1. conversion of Al(N(CH₃)₂)3* and RhCl₃* into Al(N(CH₃)₂)3Cl* and RhCl₂* on aluminum/rhodium-terminated RhAl(110): harmonic transition-state theory on rev-vdW-DF2 (remark: this method missed its lab check on barriers; only an estimate, as no saddle converged) lg(kf/s⁻¹) at 200 °C, site-normalised, unit coverages 7.6, lg(kf/s⁻¹) at 300 °C, site-normalised, unit coverages 8.3, lg(kf/s⁻¹) at 400 °C, site-normalised, unit coverages 8.8, log10 of the backward rate constant in site⁻¹ s⁻¹ at 300 °C and unit coverages 4.5
2. bare copper(111), reaction Hf(NMe2)4 → Hf(NMe2)3* + NMe2* (Hf(NMe2)4 = tetrakis(dimethylamido)hafnium) at a full inhibitor layer of hexanethiol (bound by HexSH → C6H13S* + ½ H2; 6.1 per nm²), 1.48 nm² cell, gas at 10 Pa: transition-state theory on rev-vdW-DF2//r²SCAN+rVV10 (remark: not checked against measurements; a surface atom is drawn up, over an unknown barrier; from a constrained structure, not a true saddle; its electronic state is in doubt; the final products' energy is unknown; with estimated vibrations) base-10 logarithm of the per-site net rate in s⁻¹ at 150 °C, assuming no competing reactions -46.0, base-10 logarithm of the per-site net rate in s⁻¹ at 250 °C, assuming no competing reactions -38.3, base-10 logarithm of the per-site net rate in s⁻¹ at 350 °C, assuming no competing reactions -33.0
3. cubic gallium(III) arsenide, Zr_Ga, charge +1, no free-carrier scattering, 1e20 defects/cm³: PBEsol (partly with r²SCAN force constants) + T-matrix and Boltzmann transport (remark: the same calculation in r2SCAN missed its lab check on dopants that give free carriers; the defect's scattering is probably a little low; from a small supercell, whose images affect the defect strongly) κL (300 K, defect IFC perturbation only) 19.6 W/mK
4. S on the W sublattice in 2D Janus WSSe (2H, free-standing monolayer): rev-vdW-DF2 (remark: not checked against measurements) formation energy when neutral (from α-S and bcc W) 5.16 eV
5. clean (110) surface of molybdenum, surface Mo atom (bonded to 10 Mo, and to 3 C of the adsorbate; 0.1 Å above the adsorbate-free surface's top heavy atom) beside intact adsorbed pyridine, coverage 0.89 per nm²: r²SCAN+rVV10 minimum bond distance r_min(Mo–Mo) 2.73 angstrom, longest Mo–Mo bond length 3.15 angstrom, minimum Mo–C bond distance to the adsorbed species 2.20 angstrom, longest Mo–C bond length to the adsorbate 2.54 angstrom
6. β-silicon nitride, Hᵢ, charge -1, no free-carrier scattering, 1e20 defects/cm³, 300 K, relaxation-time approximation: HSE06 (partly with r²SCAN force constants) + T-matrix and Boltzmann transport (remark: the same calculation in r2SCAN missed its lab check on dopants that give free carriers; the defect's scattering is probably a little low; this method makes the pure crystal's conductivity far too high) phonon frequency f_50 at 50% of the accumulated κph 4.1 THz, phonon mean free path Λ corresponding to a normalized cumulative thermal conductivity of 50% 330 nm
7. rock salt AlN with Mg on 4.17% of the cation sites and Zr on 4.17% of the cation sites, stress-free, one quasi-random Al44Mg2Zr2N48 cell: PBEsol (remark: the same calculation in HSE06 missed its lab check) calculated band gap (counting any defect levels) 2.58 eV
8. RhSi (rhodium silicide) (space group Pnma), Cu_Si: PBEsol + defect scattering theory (remark: not checked against measurements; only the initial slope, as a whole at.% may add far less) isotropic average of the dilute-limit defect resistivity per at.% 171 μΩ cm per at.%
9. a 6-atom Rh cluster on monolayer MoS2, lowest form found, unreacted with the surface: rev-vdW-DF2 (remark: the same calculation in r2SCAN+rVV10 missed its lab check; rests on an intact structure that is metastable against reacting with the surface) E_3 + E_3 − EN (adsorbed clusters, N the total number of atoms) 1.98 eV
10. F-containing a-SiO₂ with 2.8 HF/nm² adsorbed (rearranged structure), removal of one surface atom as SiF4(g), 1.45 nm² cell: r²SCAN+rVV10 (remark: not checked against measurements; a rebuilt layer, which a real surface needn't reach; an upper bound; one patch of a glass that a learned potential made) E_removal (easiest site found, any ligands from the surface) 1.74 eV
11. gaseous Hf(tBu)(OMe)3, name: (tert-butyl)trimethoxohafnium: B2GP-PLYP-D3(BJ)//ωB97X-D3(BJ) (remark: not checked against measurements) vertical IE 7.73 eV, adiabatic ionization energy (AIE) 6.92 eV
12. isolated neutral Pd–W atom pair, lowest electronic state found, classical scattering by the repulsive part of the potential, by centre-of-mass energy: scalar-relativistic CCSD(T) (remark: not checked against measurements) diffusion cross section at 100 eV 4.89 Å², diffusion cross section at 300 eV 3.29 Å², diffusion cross section at 1000 eV 1.97 Å², diffusion cross section at 3000 eV 1.12 Å²